Calculated properties

With DFT-r2SCAN, we obtain for tetragonal CaBi2F8 (#139) a Bi NQCC (absolute value) of 77.7 MHz, a highest ν_NQR(Bi) of 13.0 MHz, an electric field gradient V_zz at F of -4.87 ×10²¹ V/m² and an electric field gradient asymmetry η at the fluorine nucleus of 0.94. Calculations on tetragonal Sr2InGa7 (#115) with DFT-r2SCAN yield an In NQCC (absolute value) of 183 MHz and a highest ν_NQR(In) of 30.5 MHz. Calculations on monoclinic Cs2Pd2ThTe4 (#12) with r²SCAN+rVV10 yield a Pd NQCC (absolute value) of 147 MHz, a highest ν_NQR(Pd) of 39.4 MHz, an electric field gradient V_zz at Th of 5.82 ×10²¹ V/m², an electric field gradient asymmetry η at the thorium nucleus of 0.41, a Th NQCC (absolute value) of 438 MHz and a highest ν_NQR(Th) of 127 MHz. Calculations on Cs2K2NaReO6 (C2/m) with DFT-r2SCAN yield a K NQCC (absolute value) of 5.82 MHz, a highest ν_NQR(K) of 3.09 MHz, an electric field gradient V_zz at Na of 3.01 ×10²¹ V/m², an electric field gradient asymmetry η at the sodium nucleus of 0.75, a Na NQCC (absolute value) of 7.57 MHz and a highest ν_NQR(Na) of 4.12 MHz. Calculations on trigonal K3I2Br (#164) with r²SCAN+rVV10 yield a Br NQCC (absolute value) of 17.1 MHz and a highest ν_NQR(Br) of 8.54 MHz. With DFT-r2SCAN, we obtain for monoclinic Ti3TaPd (#12) a Pd NQCC (absolute value) of 134 MHz and a highest ν_NQR(Pd) of 36.9 MHz. Calculations on hexagonal BaPt3In2 (#191) with DFT-r2SCAN yield an In NQCC (absolute value) of 246 MHz and a highest ν_NQR(In) of 41.0 MHz. With DFT-r2SCAN, we obtain for tetragonal MgPd4Au3 (#139) a Pd NQCC (absolute value) of 38.5 MHz and a highest ν_NQR(Pd) of 11.4 MHz. Calculations on monoclinic Bi2MgO4 (#12) with DFT-r2SCAN yield a Mg NQCC (absolute value) of 10.2 MHz and a highest ν_NQR(Mg) of 2.81 MHz. Calculations on Cu2ZnTeO6 (C2/c) with r²SCAN+U yield a Zn NQCC (absolute value) of 21.9 MHz, a highest ν_NQR(Zn) of 6.56 MHz, an electric field gradient V_zz at Te of 6.48 ×10²¹ V/m² and an electric field gradient asymmetry η at the tellurium nucleus of 0.22. Calculations on tetragonal V2Co2Zn (#127) with DFT-r2SCAN yield a Co NQCC (absolute value) of 28.1 MHz, a highest ν_NQR(Co) of 5.98 MHz, an electric field gradient V_zz at Zn of 4.54 ×10²¹ V/m², an electric field gradient asymmetry η at the zinc nucleus of 0.00, a Zn NQCC (absolute value) of 13.4 MHz and a highest ν_NQR(Zn) of 4.01 MHz. With DFT-r2SCAN, we obtain for tetragonal TiNbRhIr (#119) a Nb NQCC (absolute value) of 7.94 MHz, a highest ν_NQR(Nb) of 1.32 MHz, an electric field gradient V_zz at Rh of 4.18 ×10²¹ V/m² and an electric field gradient asymmetry η at the rhodium nucleus of 0.00. With DFT-r2SCAN, we obtain for monoclinic NbV2Pt8 (#12) a V NQCC (absolute value) of 1.40 MHz and a highest ν_NQR(V) of 0.298 MHz. With DFT-r2SCAN, we obtain for La2Au3ZnSi4 (P-4m2) a Zn NQCC (absolute value) of 12.4 MHz and a highest ν_NQR(Zn) of 3.71 MHz. Calculations on NbNiRuGa (I-4m2) with DFT-r2SCAN yield a Ni NQCC (absolute value) of 17.1 MHz, a highest ν_NQR(Ni) of 8.53 MHz, an electric field gradient V_zz at Ru of -3.49 ×10²¹ V/m², an electric field gradient asymmetry η at the ruthenium nucleus of 0.00, a Ru NQCC (absolute value) of 38.8 MHz and a highest ν_NQR(Ru) of 11.6 MHz. With DFT-r2SCAN, we obtain for orthorhombic La2Cu2Sn (#65) a Cu NQCC (absolute value) of 33.8 MHz, a highest ν_NQR(Cu) of 17.5 MHz, an electric field gradient V_zz at Sn of 13.9 ×10²¹ V/m² and an electric field gradient asymmetry η at the tin nucleus of 0.75. Calculations on K5SrTaP4 (Cc) with r²SCAN+rVV10 yield a Ta NQCC (absolute value) of 284 MHz and a highest ν_NQR(Ta) of 57.3 MHz. Calculations on monoclinic K2U2HfS6 (#12) with r²SCAN+rVV10 yield a Hf NQCC (absolute value) of 225 MHz and a highest ν_NQR(Hf) of 45.5 MHz. Calculations on tetragonal BaSn2BrF5 (#129) with DFT-r2SCAN yield a Br NQCC (absolute value) of 9.66 MHz and a highest ν_NQR(Br) of 4.83 MHz. Calculations on monoclinic MgMnP4O12 (#15) with r²SCAN+U yield a Mn NQCC (absolute value) of 25.8 MHz and a highest ν_NQR(Mn) of 7.08 MHz. Calculations on monoclinic Na3SnSiO4(BO3) (#11) with DFT-r2SCAN yield a B NQCC (absolute value) of 2.52 MHz and a highest ν_NQR(B) of 1.30 MHz. With DFT-r2SCAN, we obtain for hexagonal K2PdO3 (#193) an O NQCC (absolute value) of 8.95 MHz and a highest ν_NQR(O) of 2.66 MHz. Calculations on tetragonal MgRh3Zn4 (#123) with DFT-r2SCAN yield a Zn NQCC (absolute value) of 7.23 MHz and a highest ν_NQR(Zn) of 1.97 MHz. Calculations on Rb2Mg(SeO4)2·6H2O (P21/c) with DFT-r2SCAN yield a Mg NQCC (absolute value) of 4.72 MHz, a highest ν_NQR(Mg) of 1.38 MHz, an electric field gradient V_zz at Se of -1.51 ×10²¹ V/m² and an electric field gradient asymmetry η at the selenium nucleus of 0.75.